With r2SCAN, we obtain for the (001) surface plane of strontium silicide (SrSi2) (P4332) (t_film = 8.1 Å) a surface formation energy of 0.9 J/m^2. Calculations on the (010) surface of TaNb (Cmmm) (9.3 Å film) with PET-OMAD-S (machine-learned potential) yield a surface formation energy of 2.3 J/m^2.